[HSE06] monoclinic HfO2 in P21/c, La on Hf's site next to Nb on Hf's site, charge +1, spin 1/2, about C1 symmetry, nucleus: Nb with 7 O at 1.87 to 2.27 Å, part of the defect, 4.62 Å from the atom with the most spin: net spin within the atom's Voronoi cell = 0.000 electrons
[r²SCAN] V_N defect in the interface region of Si3N4 on GaN(1-100), at a depth of 5.2 Å in amorphous Si3N4 from interface 2, 3-fold coordinated by Si (remark: one site in one model; the same calculation in HSE06 missed its lab check): U_eff (q = 0) = -0.08 eV
[r²SCAN] tetragonal MoSi2(110) ∥ TiN(001) coincidence interface with As on an Si site, substituting for Si 1.4 Å from the interface plane, one solute atom per 1.06 nm², matched at 6:12 surface cells, rotated by 1.7°, TiN strained by 2.7% and -3.8% (remark: not checked against measurements; an idealized interface, with no sites tried inside the TiN): segregation energy E_seg (zero: solute substituting in bulk MoSi2, negative: bound) = -0.63 eV
[r2SCAN+rVV10] (001)-oriented polar orthorhombic HfO2 (space group Pca2_1) between short-circuited titanium-terminated TiN(111) electrodes, 8 cation planes thick, rock-salt TiN strained to fit the film, abrupt single-domain model, polarization counted from cubic fluorite, with 1/2 O added for each outermost cation at its top interface, polarized toward the top interface, at the interface that the polarization points toward (remark: not checked against measurements; the film reconstructed here): interfacial separation (outermost film cations to first electrode plane) = 2.71 Å, buckling of the first electrode layer = 0.15 Å, total Bader charge in the interface-side half of the electrode slab = 8.67 e/nm², mean Bader charge on the outermost oxygen atoms of the film = -1.40 e, signed distance from the film's outermost cation plane to its outermost oxygen atom (outward positive) = 1.53 Å
[PBEsol on r2SCAN+rVV10 geometries] wurtzite Al0.67Sc0.33N(0001) thin-film capacitor with its top and bottom Mo(110) electrodes shorted together, 8 cation planes thick, ordered alloy with zigzag chains of the rarer cation, bcc Mo strained to fit the film, single domain, with 1/3 F added for each outermost cation at its top interface (remark: not checked against measurements; an interface reacted; such voltages were far off in lab checks, mostly with the wrong sign): internal bias voltage at zero displacement field (top minus bottom electron barrier height) = 0.03 V
[harmonic transition-state theory on r2SCAN+rVV10//rev-vdW-DF2] the reaction SiH3N(CH3)2* → N(CH3)2* + SiH3* on Co/Si-terminated CoSi(100) precovered with 3.4 N(CH3)2 per nm², 1.17 nm² cell (remark: the same calculation in rev-vdW-DF2 missed its lab check on clean surfaces' barriers; the layer rearranges into a higher form than its reference, and a lower one may exist; it may split as it lands; the barrier may be too high, as the path starts above the reactants' lowest state; the slab's lower magnetic state isn't used; may be too fast, as any rise to the separated fragments isn't counted): lg(k_fwd/s⁻¹) at 200 °C = -3.0, lg(k_fwd/s⁻¹) at 300 °C = -0.3, lg(k_fwd/s⁻¹) at 400 °C = 1.7
[RPBE ΔSCF on r2SCAN+rVV10 geometries] TiN(111) with a full NH adlayer extending the nitrogen sublattice, C atom (in C4H10AlO; bonded to H, O and 2 C) of the adsorbed product of the step N-H* + AlMe2(OiPr) → N-AlMe(OiPr)* + CH4, adsorption density 1.08 nm⁻² (remark: its lab check passed, but had no case like this; an idealized termination; the product may have lower forms; the hole is probably overscreened in this small cell): C 1s core-level binding energy (CLBE, Fermi-level reference, aligned to one measured peak) = 287.29 eV
[rev-vdW-DF2//r2SCAN+rVV10] amorphous AlOF model, ligand transfer F* + AlCl3 → Cl* + AlFCl2, which hands Cl to a top Al atom (originally bonded to 4 F and 2 O), in-plane supercell area: 1.39 nm2 (remark: r2SCAN+rVV10 missed its lab check on barriers; a higher saddle may lie on the way; a more strongly bound state lies off this path; one site of one small amorphous model; the saddle covers only part of the step; the saddle may be that of another motion; the starting site has a lower form): Ea,overall (largest rise from any state to a later one, incl. desorption) = 1.53 eV
[HSE06 on r2SCAN+rVV10 geometries] zinc blende BeO with Zn on 16.7% of the cation sites, stress-free, one quasi-random Be40Zn8O48 cell (remark: this method missed its lab check): calculated band gap Eg (counting any defect levels) = 6.50 eV
[ωB97M-V/SMD//B3LYP-D4] aqueous cleavage of the Si-O bond of Si(OSiH3)2(O⁻)-OSiH3 (a cluster model of SiO2 in an alkali) by HF, plus 3 explicit H2O, etchant conc. 1 M, proceeding associatively (remark: this method missed its lab check; the change with temperature is unreliable): activation free energy at 80 °C (largest rise from the reactants or any earlier minimum) = 51.1 kJ/mol, decadic logarithm of the Eyring–Polanyi rate per bond in s⁻¹ at 80 °C with etchant at 1 mol dm⁻³ = 5.3
[r²SCAN] zinc-blende GaP in F-43m, Ag on Ga's site, net spin 1 μB at charge -1 and 0 μB at charge -2 (remark: from an extrapolated curve; such barriers missed their lab check, and real ones can be far lower): classical activation energy for hole capture at charge -2, from the CC diagram = 0.96 eV
[LAK on r2SCAN geometries] I:CdS in the wurtzite (P6₃mc) structure at [I] = 2.8×10²⁰ cm⁻³, i.e. 1.39% of the S sites, without spin-orbit coupling, r2SCAN+rVV10 cell size and shape kept as before doping, periodically spaced neutral dopants (remark: the same calculation in HSE06 missed its lab check): EF relative to the VB edge = 2.630 eV, blue shift of the absorption edge = 0.717 eV, optical m* for n-type carriers = 0.318 m0, unscreened Drude plasma energy = 1.10 eV
[r2SCAN molecular dynamics] initially bare cubic TaN(100), then modified (N replaced by 3 Cl: 1.3 per nm²), recoil ejection of Cl from the surface, single trajectory, topmost Cl bonded to 1 surface Ta atom and given 4.697 eV of kinetic energy along the outward normal, 0.77 nm² supercell, T = 0 K (remark: the fragment may still share charge with the slab where its flight was stopped): vertical rise Δz of Cl at 10.39 fs = 0.51 Å, vertical rise Δz of Cl at 23.03 fs = 1.04 Å, vertical rise Δz of Cl at 38.27 fs = 1.57 Å, vertical rise Δz of Cl at 55.11 fs = 2.07 Å, vertical rise Δz of Cl at 71.95 fs = 2.51 Å
[HISS] vacant As site close to the coherent, pseudomorphic In0.5Ga0.5As/InP(001) interface, 6.6 Å deep in In0.5Ga0.5As from interface 1, site coordinated by 2 Ga and 2 In (remark: one site in one model; the defect moves or rebonds away from this site; not converged with the cell's size; the same calculation in HSE06 missed its lab check): U_eff (q = -2) = -0.29 eV
[ωB97M-V/SMD//B3LYP-D4] aqueous-phase Si–N bond scission by F⁻/NH4⁺ in the SiN_x model cluster Si(NH2)F2-NHSiH3, explicit solvation by 3 extra waters, 1 molar etchant in preassociated form, associative channel (remark: this method missed its lab check; the change with temperature is unreliable; probably overstates the barrier, as another protonated group would leave first; ωB97M-V's Si-N barriers are far below those from measured etch rates): activation free energy at 80 °C (largest rise from the reactants or any earlier minimum) = 37.6 kJ/mol, log10(k_Eyring/s⁻¹) per bond at 80 °C with 1 mol/L pre-associated etchant = 7.3
[binary-encounter-Bethe (BEB) theory on G0W0 levels//ωB97X-D3(BJ)] gaseous CrCp(CO)2(NO), name: dicarbonyl(cyclopentadienyl)(nitrosyl)chromium (remark: not checked against measurements): total electron-impact ionization cross section Q_ion(8 eV) = 0.0404 Å², total electron-impact ionization cross section Q_ion(10 eV) = 0.648 Å², total electron-impact ionization cross section Q_ion(12 eV) = 1.71 Å², total electron-impact ionization cross section Q_ion(15 eV) = 3.48 Å², total electron-impact ionization cross section Q_ion(20 eV) = 8.14 Å², total electron-impact ionization cross section Q_ion(30 eV) = 15.7 Å²